r²SCAN+rVV10 predicts that Pm-3m LaMg(100) on I-42d AgAlSe2(101) (remark: this method failed a lab check: work of separation) has a work of separation of 2.06 J/m².
r²SCAN+rVV10 predicts that I41/amd Sn(100) on Cm ScAl3N4(010) [wurtzite (11-20)] (remark: this method failed a lab check: work of separation) has a work of separation of 0.961 J/m².
r²SCAN+rVV10 gives WSe2(0001) covered by Ba2ZnN2(110) a work of separation of 0.500 J/m², a shortest distance across of 3.48 Å and an interface dipole of -1.18 eV.
r²SCAN+rVV10 with HSE06 band edges gives the Pb(111)–Mg-terminated KMgF3(001) interface an electron barrier of 4.28 eV.
r²SCAN+rVV10 gives InP(111)A covered by As2Te3(001), fit 3 a work of separation of 0.800 J/m², a shortest distance across of 2.34 Å and an interface dipole of -0.180 eV.
r²SCAN with hybrid band edges gives a-Nb0.6Ba0.4O1.9/4H-SiC (remark: a learned potential made the glass; this method failed a lab check: barrier for electrons) an electron barrier of -0.351 eV.
r²SCAN+rVV10 gives CuAlTe2(001) covered by Th3P4(100), fit 2 a work of separation of 1.18 J/m², a shortest distance across of 2.29 Å and an interface dipole of -2.43 eV.
r²SCAN+rVV10 predicts that P41212 Ti5Si4(001) on Fm-3m BaS(100) has a shortest distance across of 2.41 Å and an interface dipole of 1.28 eV.
r²SCAN+rVV10 with HSE06 band edges gives Ge(100) with a BiOF(001) overlayer a valence offset (film less substrate) of -3.55 eV and a conduction offset (film less substrate) of -0.0191 eV.
r²SCAN+rVV10 with HSE06 band edges predicts that Mg3BN3(10-10) with a Sr4As2O(110) overlayer has a valence offset (film less substrate) of 1.55 eV and a conduction offset (film less substrate) of 0.725 eV.
HSE06 with spin–orbit coupling predicts that the ZnSe0.6875Te0.3125/In0.625Ga0.375P interface, coherently strained to (110)-oriented In0.625Ga0.375P has a hole barrier from the first layer into the second of 0.0289 eV, a calculated first layer's gap of 1.88 eV and a calculated second layer's gap of 1.72 eV.
r²SCAN+rVV10 predicts that trigonal La2O3(01-11) covered by LaOS(110) has a work of separation of 0.909 J/m², a shortest distance across of 2.31 Å and an interface dipole of -0.232 eV.